{"compound": "SnZnAu₂Sr(100)", "space_group": "No. 119", "system": "6.6 Å film", "method": "DFT (PBEsol)", "theoretical bandgap [eV]": 0.00}
{"compound": "AlPdLu", "space_group": "No. 189", "method": "r2SCAN meta-GGA", "cell volume per atom [Å^3/atom]": 18.9}
{"compound": "InTlF₃", "space_group": "No. 139", "method": "HISS", "theoretical bandgap [eV]": 4.21}
{"compound": "YBa₂S₃(101̄0)", "space_group": "No. 164", "system": "14.4 Å film", "method": "HISS", "work function [eV]": 2.54}
{"compound": "Ga₈N₅P₃", "space_group": "No. 156", "system": "carbon atom occupying a nitrogen lattice site (site 1 of 5), 1 in 15", "method": "HSE06 hybrid DFT", "theoretical ε(lowest unoccupied) − ε(highest occupied) [eV]": 0.000}
{"compound": "VNbO₅", "space_group": "No. 62", "method": "SCAN+rVV10", "remark": "doubtful: it includes the strain energy of another functional's geometry", "formation energy [eV/atom]": -2.79}
{"compound": "La2ZnIrO6", "space_group": "P21/c", "system": "(010) surface, 8.6 Å film", "method": "r2SCAN meta-GGA", "remark": "doubtful: two programs disagree under PBEsol", "magnetization M [Bohr magnetons per atom]": 0.10}
{"compound": "ZrSnO₃", "space_group": "No. 148", "system": "2D sheet, 3 layers", "method": "r²SCAN+rVV10", "CBM depth below vacuum [eV]": 2.66}